{"compound": "reaction of SiF4 with H3PO4 in aqueous solution to form HF and SiF3(OP(O)(OH)2)", "system": "undissociated molecules at 1 mol/L in pure water, no explicit solvent", "method": "r²SCAN-D4/SMD//B3LYP-D4", "remark": "checked against only a few measurements; the continuum hydrates HF too weakly", "reaction free energy at 25 °C [kJ mol⁻¹]": 39.6}
{"compound": "aqueous reaction HF + [Si(OH)3(OB(OH)3)]⁻ → [B(OH)4]⁻ + SiF(OH)3", "system": "undissociated molecules at 1 mol/L in pure water, no explicit solvent", "method": "r²SCAN-D4/SMD//B3LYP-D4", "remark": "ωB97M-V favors borates' fluorination far too much, to judge by measurements; the continuum hydrates HF too weakly; continuum solvation is poor at so high a charge", "reaction free energy at 25 °C [kJ mol⁻¹]": -24.3}
{"compound": "HF + SiH(OH)(AsH2)(SiH3) reaction yielding SiF(OH)(AsH2)(SiH3) + H2 in water", "system": "undissociated molecules at 1 mol/L in pure water, no explicit solvent", "method": "LC-ωPBE-D3(BJ)/SMD//B3LYP-D4", "remark": "checked against only a few measurements; the continuum hydrates HF too weakly", "reaction free energy at 25 °C [kJ mol⁻¹]": -107.2}
{"compound": "H2O2 + SiH2(OH)(SbH2) reaction yielding H2O + SiH2(OH)(OSbH2) in water", "system": "undissociated molecules at 1 mol/L in pure water, no explicit solvent", "method": "r²SCAN-D4/SMD//B3LYP-D4", "remark": "checked against only a few measurements", "reaction free energy at 25 °C [kJ mol⁻¹]": -414.3}
{"compound": "aqueous-phase reaction of H3PO4 with Si(OH)(OSiH3)2(NHSiH3) to form Si(OH)(OSiH3)(NHSiH3)(OP(O)(OH)2) and SiH3(OH)", "system": "undissociated molecules at 1 mol/L in pure water, no explicit solvent", "method": "r²SCAN-D4/SMD//B3LYP-D4", "remark": "checked against only a few measurements", "reaction free energy at 25 °C [kJ mol⁻¹]": 9.8}
{"compound": "HF + SiHF(OH)2 reaction yielding SiF2(OH)2 + H2 in water", "system": "undissociated molecules at 1 mol/L in pure water, no explicit solvent", "method": "DLPNO-CCSD(T)/CBS//B3LYP-D4 plus ωB97M-V/SMD solvation", "remark": "checked against only a few measurements; the continuum hydrates HF too weakly", "reaction free energy at 25 °C [kJ mol⁻¹]": -116.6}
{"compound": "reaction H2O + Mo(O)2(OH)(OMo(O)2(OH)) → 2 Mo(O)2(OH)2 in aqueous solution", "system": "undissociated molecules at 1 mol/L in pure water, no explicit solvent", "method": "ωB97M-V/SMD//B3LYP-D4", "remark": "checked against only a few measurements", "reaction free energy at 25 °C [kJ mol⁻¹]": 1.7, "E_el(products) − E_el(reactants) [kJ mol⁻¹]": 19.5}
{"compound": "solution reaction H2O2 + Zr(OH)3(OZr(OH)3) → Zr(OH)3(OOH) + Zr(OH)4 (solvent: water)", "system": "undissociated molecules at 1 mol/L in pure water, no explicit solvent", "method": "ωB97M-V/C-PCM//B3LYP-D4", "remark": "checked against only a few measurements", "reaction free energy at 25 °C [kJ mol⁻¹]": -3.9}